fluorinated bixbyite Y$_2$O$_3$(111), F areal density 3.1 × 10¹⁴ cm⁻², reaction Y* + 3 F* + 2 Hhfac(g) → Y vacancy + YF(hfac)2(g) + 2 HF(g) at a top Y atom (originally bonded to 3 O and 3 F), 1.94 nm² supercell / ωB97M-V//r²SCAN+rVV10 (remark: r2SCAN+rVV10 missed its lab check on which materials etch) / energy of the overall reaction per atom removed 7.54 eV
oxygen vacancy containing a single hydrogen atom, low-density amorphous InGaZnO$_4$, 5.53 g/cc, charge state 0, H bonded to Zn (1.61 Å) and In (2.13 Å), closest O 2.50 Å away from H / r²SCAN (remark: a learned potential made the glass) / QTAIM charge of H -0.45 e
isolated neutral Ru–Bi diatomic system, lowest state found, referenced to the free atoms / scalar-relativistic Hartree-Fock (remark: not checked against measurements) / V(r = 0.4 Å) 8201.2 eV / V(r = 0.45 Å) 5736.8 eV / V(r = 0.5 Å) 4139.7 eV / V(r = 0.6 Å) 2314.7 eV / V(r = 0.7 Å) 1347.1 eV / V(r = 0.8 Å) 801.7 eV
cleavage of the Ge–Si bond by NH$_3$ in water for the GeH$_2$(SiH$_3$)-SiH$_3$ cluster model of SiGe, 3 additional explicit water molecules, 1 M etchant, direct pathway without adduct formation / ωB97M-V/C-PCM//B3LYP-D4 (remark: this method missed its lab check; no saddle was found, so a constrained structure stands in for it) / free energy ΔG at 25 °C of the first activated complex, in which Ge-N forms as Ge-Si breaks, taking the separated reactants as zero 177.5 kJ/mol
gallium arsenide (GaAs) (F$\bar{4}$3m, cubic), As recoil, T = 0 K, N = 144 atoms, CN = 4 (Ga), PKA direction [0.75 0.4 1], 54° off the PKA→Ga bond vector, impact parameter b = 1.3 Å to As 3.8 Å ahead / r²SCAN molecular dynamics / maximum kinetic energy of any atom other than the PKA at a recoil energy of 6.91 eV 1.5 eV / maximum kinetic energy of any atom other than the PKA at a recoil energy of 8.29 eV 1.5 eV / maximum kinetic energy of any atom other than the PKA at a recoil energy of 9.95 eV 2.3 eV / maximum kinetic energy of any atom other than the PKA at a recoil energy of 11.9 eV 1.5 eV / maximum kinetic energy of any atom other than the PKA at a recoil energy of 13.1 eV 2.1 eV / maximum kinetic energy of any atom other than the PKA at a recoil energy of 14.3 eV 0.8 eV
germanium-doped tetragonal-phase ZrO$_2$ (P42/nmc), doping level 3.12% of cation sites, cell and ions relaxed to zero stress, single Zr$_{31}$GeO$_{64}$ SQS cell / HSE (remark: not checked against measurements) / smallest of the three pseudocubic lattice parameters 5.070 angstrom / intermediate pseudocubic lattice parameter 5.070 angstrom / largest of the three pseudocubic cell lengths 5.197 angstrom
amorphous phase of In-Ga-Zn-O with 1:1:2 cation stoichiometry, Zn atom (bonded to 4 O; 2.56 Å from the defect) at an O vacancy holding two H (charge +2; as one H on metal and a hydroxyl; the missing O was bonded to 1 In, 1 Ga and 2 Zn; nearest metals In at 2.0 Å, Zn at 2.2 Å, Zn at 2.4 Å, Ga at 2.6 Å and Zn at 3.5 Å) / r²SCAN (remark: such values missed their lab check; a learned potential made the glass; includes a lasting rearrangement of the glass) / ⁶⁷Zn NMR quadrupolar coupling parameter C_Q -19.5 MHz / electric field gradient asymmetry parameter 0.64
*BH$_2$I → *BHI + *H over Mo(321) / RPBE//rev-vdW-DF2 / intrinsic activation energy of the surface step, from the adsorbed reactant 0.64 eV / transition-state energy relative to the gas-phase reactant -1.71 eV
amorphous ternary oxide containing gallium and zinc in a mole ratio of 1 to 1, 36 Zn atoms, defect-free, melt-quenched sample 2 / r²SCAN (remark: not checked against measurements; a learned potential made the glass) / mean initial-state Zn 1s BE shift of the 30 atoms with 4 O nearest neighbors (vs. the overall Zn mean) 0.00 eV / mean initial-state Zn 1s BE shift of the 5 atoms with 5 O nearest neighbors (vs. the overall Zn mean) -0.16 eV
the Si adatom on Si-terminated CsCl-type OsSi(111), ideal cut, lowest-energy termination / r²SCAN (remark: not checked against measurements; this ideal face wouldn't be stable in equilibrium; uses lower magnetic states in which it wasn't relaxed) / effective formation energy at 300 °C relative to the stoichiometric bulk crystal 0.07 eV
zincblende indium phosphide (F$\bar{4}$3m, cubic), B-for-P substitution, charge state -2, free-carrier scattering neglected, defect concentration 1 × 10²⁰ cm⁻³ / r²SCAN + T-matrix and Boltzmann transport (remark: this method missed its lab check on dopants that give free carriers; the defect's scattering is probably a little low) / phonon thermal conductivity at 300 K with defect-induced force-constant changes but no mass difference 38.2 W m-1 K-1
stack of two identically oriented WS$_2$ monolayers gliding from the AbA BcB to the AbA CaC arrangement, vertical pressure P$_z$ = 0.5 GPa, site labels in bottom-up order, uppercase anions / HSE06-D3(BJ) on r²SCAN+rVV10 geometries (remark: not checked against measurements) / Δ(V$_{vac}$,top − V$_{vac}$,bottom) 110.6 mV / switchable 2D polarization (half the absolute change in out-of-plane dipole moment per unit area) 0.489 pC/m